Simulation summary

Sm2Pd2Cd (space group P4/mbm, tetragonal) / r²SCAN / crystal density 9.10 g cm⁻³ / formation energy with respect to competing phases -15 meV/atom / DOS at the Fermi level 0.66 per eV per atom
K4PdSe5 (space group Pmma, orthorhombic) / r2SCAN+rVV10 / cell volume per atom 27.5 Å³/atom
AgZr3Te6 (space group R-3, rhombohedral) / r2SCAN+rVV10 / modulus of rigidity (G) 25 GPa / E 63 GPa
MgCl2 (space group R-3m, rhombohedral), NM calculation / GGA-PBE / crystal density 1.99 g cm⁻³ / atomisation energy per atom 3.36 eV atom⁻¹; vs experimental value: MgCl2 (chloromagnesite, R-3m): density = 2.325 g/cm³
FeNbN2 (space group P6_3/mmc, hexagonal) / r²SCAN / cell volume per atom 10.2 Å³/atom
URhPtAlSi (space group P4/nmm, tetragonal) / r²SCAN / formation energy from the elements -1.01 eV atom⁻¹
rutile-type NiF2 / r²SCAN / formation energy from the elements -2.26 eV atom⁻¹; vs experimental value: formation enthalpy = -651.4 kJ/mol (298 K)
CuGaSnSe4 (space group I-4, tetragonal) / r2SCAN+rVV10 / crystal density 5.49 g cm⁻³ / formation energy with respect to competing phases 12 meV/atom / atomisation energy per atom 3.56 eV atom⁻¹; vs experimental value: CuGaSnSe4 (tetragonal): density = 5.42 g/cm³ (calculated from X-ray cell)
LiMoF4 (space group P2/c, monoclinic) / r²SCAN / largest atom-resolved magnetic moment 1.15 Bohr magnetons / volume magnetization μ_0M 0.00 T
La3Cu3Sb4 (space group I-43d, cubic) / G₀W₀@r2SCAN, before the exciton / theoretical G₀W₀ quasiparticle gap (excitonic effects neglected) 0.61 eV
Mn(OH)3 (space group P1, triclinic) / r2SCAN+U+rVV10 / magnetic moment per atom 0.00 Bohr magnetons per atom
LaNbC2 (space group P6_3/mmc, hexagonal) / r²SCAN / magnetic moment per atom 0.00 Bohr magnetons per atom